rhombohedral Gd4 S12 Si3 in R3c, T = 300 K | r²SCAN | cubic forces at classical thermal displacements percent of harmonic: 16 | four phonon percent of heat carrying phonons scattering: 16 | tunnelling percent of conductivity: 37
orthorhombic Y₂TiO₅ in Pnma, hole transport | r2SCAN+SOC | highest power factor over relaxation time (300 K): 19 ×10¹⁰ W/(m K² s) | highest power factor over relaxation time (600 K): 22 ×10¹⁰ W/(m K² s) | highest power factor over relaxation time (900 K): 23 ×10¹⁰ W/(m K² s)
trigonal Ba1 Mn1 O6 Ru1 in P312 | r2SCAN+U (remark: has imaginary modes) | most imaginary phonon frequency: -43 cm-1
trigonal Ba3 La2 Nb2 O15 Ti2 in P3̄m1 | r²SCAN (remark: has imaginary modes) | most imaginary phonon frequency: -126 cm-1 | highest phonon frequency: 830 cm-1 | highest longitudinal phonon frequency at gamma: 830 cm-1
UOBr3 in P42/mnm | r2SCAN+rVV10 | nearest neighbours (U–O): 2.05 Å | nearest neighbours (U–Br): 2.64 Å
15R-SiC in R3m, at 600 K | r²SCAN | frequency below which heat is carried (50%): 199 cm-1 | frequency below which heat is carried (90%): 400 cm-1
tetragonal B1 Ca3 N3 in P4/mmm, T = 300 K | r²SCAN | frequency below which heat is carried (50%): 113 cm-1 | frequency below which heat is carried (90%): 261 cm-1
monoclinic B2 Fe1 O6 Sn2 in C2/m, T = 300 K | r2SCAN+U+rVV10 | lattice thermal conductivity: 2.5 W/(m K) | isotopically pure lattice thermal conductivity: 2.5 W/(m K) | lattice thermal conductivity in 100 nm grains: 2.0 W/(m K) | lattice thermal diffusivity: 1.1 mm²/s | isochoric heat capacity: 2.23 MJ/(m³ K) | heat capacity weighted anharmonic linewidth percent of frequency: 3.5
hexagonal As2 Dy2 Ni1 in P6₃/mmc | HSE | undoped carriers of each sign (300 K): 6.8e+20 per cm³ | undoped carriers of each sign (600 K): 7.5e+20 per cm³ | undoped carriers of each sign (900 K): 8.3e+20 per cm³
hexagonal In1 Y2 in P6₃/mmc | r²SCAN | formation energy: -0.5 eV per atom
chalcopyrite-type ZnGeP₂, Ge 3d core level, reference: germanium, in space group 227 | r²SCAN | binding energy from the valence band top: 29.72 eV | binding energy shift: 0.36 eV | initial state part of the shift: 0.19 eV | screening part of the shift: 0.17 eV
La2MgVO6 in P21/c | r2SCAN+U | mean on site force constant (La): 176 N/m | mean on site force constant (Mg): 194 N/m | mean on site force constant (V): 369 N/m | mean on site force constant (O): 172 N/m